Computed values

crystal  symmetry  system  method  remark  result
2H-moly disulfide  -  fluorine-on-sulfur substitution (FS)  r2SCAN+rVV10 with HSE06 band edges  The perfect crystal gains by a distortion that a defect or a carrier set off in another calculation, so it is probably unstable at 0 K, and these numbers are for the undistorted form  zero phonon line (electron capture at charge +1) 0.73 eV; relaxation energy (electron capture at charge +1) 0.30 eV; mean phonon energy (electron capture at charge +1) 27 meV; lower bound on the Huang Rhys factor (electron capture at charge +1) 11.0; classical barrier to nonradiative capture (electron capture at charge +1) 0.16 eV; emission peak if radiative (electron capture at charge +1) 0.43 eV
Na2BeB2O5  C2/c, No. 15  silicon-on-boron substitution (SiB), in the growth that favours it most  r2SCAN with HSE06 band edges  -  formation energy with Fermi level in mid gap 0.82 eV
C15 SrPd2  -  (100)-oriented surface, outermost layer a half-occupied layer of Sr, subsurface 2 Pd  r2SCAN  -  outer atoms move out from slab middle (Sr) -0.15 Å
Ba4Zr3O10  I4/mmm, No. 139  neutral vacancy on the barium sublattice (VBa), site 4e at 0 0 0.3, Ba-rich  r2SCAN  -  change of net moment 0.0 μB
In2TeSe4  I4/m, No. 87  (100)-oriented surface, outermost layer Se, subsurface Se and In2Te, from the bulk band edges  HSE06  -  electron affinity 4.55 eV
Tl4SiS4  Cc, No. 9  nitrogen-on-sulfur substitution (NS), site 4a at 0.47 0.06 0.62, in the growth that favours it most  r2SCAN+rVV10 with HSE06 band edges  further charges may be stable  formation energy with Fermi level at valence band top (charge +1) 2.63 eV; formation energy with Fermi level at valence band top (charge -1) 3.62 eV; formation energy with Fermi level at valence band top (charge -2) 6.15 eV; formation energy with Fermi level at valence band top (charge -3) 8.54 eV
m-hafnium(IV) oxide  -  nitrogen–copper complex (N_O–Cu_i)  PBE0  N_O–Cu_i(+5) may not be converged; the host may rearrange around N_O(+3)  binding energy (positive if they attract) (N_O(+3) + Cu_i(+2) → N_O–Cu_i(+5)) -1.01 eV
tetragonal zircon BiVO4  I41/amd  (110) surface, ending in 2 O over BiV, from the bulk band edges  HSE06  -  electron affinity 4.60 eV
NaTl2TaS4  Pmn21  -  r2SCAN+rVV10  -  calculated least direct gap 2.58 eV; calculated band gap with spin-orbit coupling 2.30 eV
Ti3VC2  Imma, No. 74  (010)-oriented surface, outermost layer Ti, subsurface TiVC2  r2SCAN  -  tensile surface stress averaged over directions 1.3 N/m
Ba2LaSbO6  R-3, No. 148  vacancy on the barium sublattice (VBa), in the growth that favours it most  r2SCAN with HSE06 band edges  further charges may be stable  formation energy with Fermi level at valence band top (charge +2) 3.03 eV; formation energy with Fermi level at valence band top (charge 0) 3.95 eV; formation energy with Fermi level at valence band top (charge -1) 4.40 eV; formation energy with Fermi level at valence band top (charge -2) 5.49 eV
InSiS3  C2/m, No. 12  bromine-on-sulfur substitution (BrS), site 4i at 0.43 0 0.74, in the growth that favours it most  r2SCAN+rVV10 with HSE06 band edges  further charges may be stable  formation energy with Fermi level in mid gap 0.64 eV
C  Fd-3m  Se on C's site, in the growth that favours it most  r2SCAN with HSE06 band edges  -  formation energy with Fermi level in mid gap 13.30 eV
ZnFe0.5Cr1.5O4  Fd-3m, No. 227  random solid solution  r2SCAN+U  -  mean nearest neighbour distances (Cr–O) 2.00 Å; mean nearest neighbour distances (Fe–O) 2.03 Å
CsTmZnSe3  Cmcm, No. 63  antisite thulium on the zinc sublattice (TmZn), in the growth that favours it most  r2SCAN+rVV10 with HSE06 band edges  further charges may be stable  formation energy with Fermi level at valence band top (charge +1) -0.06 eV; formation energy with Fermi level at valence band top (charge -1) 5.53 eV
MgSnP2  I-42d, No. 122  antimony-on-tin substitution (SbSn)  DD-RSH-CAM  -  transition level above valence band (+1/0) 1.80 eV; transition level below conduction band (+1/0) 0.45 eV; transition level above valence band (0/-1) 2.16 eV; transition level below conduction band (0/-1) 0.08 eV
Sc3NiAl3Ge2  P-62m, No. 189  (11-20)-oriented surface, outermost layer Al, subsurface 2 Sc  r2SCAN  -  work function 3.20 eV
trizinc diarsenate  P2_1/c, No. 14  vacancy on the zinc sublattice (VZn), site 4e at 0.02 0.14 0.61  r2SCAN with HSE06 band edges  -  emission width at 300 K (electron capture at charge -1) 0.77 eV
Zn3GaAlSe6  R3, No. 146  (11-20)-oriented surface, outermost layer Se (out of Zn2Se3), subsurface Zn, from the bulk band edges  r2SCAN  -  electron affinity 3.93 eV
calcium selenogallate  Fddd, No. 70  antisite gallium on the selenium sublattice (GaSe), site 32h at 0.0 0.09 0.25  DD-RSH-CAM  further charges may be stable  transition level above valence band (-1/-2) 2.71 eV; transition level below conduction band (-1/-2) 0.82 eV; transition level above valence band (-2/-3) 3.50 eV; transition level below conduction band (-2/-3) 0.03 eV
YOF  R-3m  In migration by the interstitial mechanism, rhombohedral, charge +3  HSE06  r2SCAN's barrier changed by +0.36 eV from the smaller supercell to the larger, so it may not be converged in the cell's size; In r2SCAN the search met a form with two or more host atoms on other elements' sites, 3.2 eV under the path's top; The lowest form's or the saddle's largest moves, in the smaller cell and then in HSE06, add up to over 0.8 Å, so HSE06's value is less sure  migration barrier (within the (0 0 1) plane) 3.38 eV
LaScGa2Al2  P-3m1, No. 164  (0001)-oriented surface, outermost layer GaAl, subsurface Sc  r2SCAN  -  work function 3.81 eV
cubic Laves phase YCo2  -  (110)-oriented surface, outermost layer a half-occupied layer of Co, subsurface YCo  r2SCAN  -  surface energy 1.56 J/m2
half-Heusler YPdSb  -  interstitial hydrogen atom (H_i), in the growth that favours it most  r2SCAN with HSE06 band edges  -  formation energy with Fermi level in mid gap 1.54 eV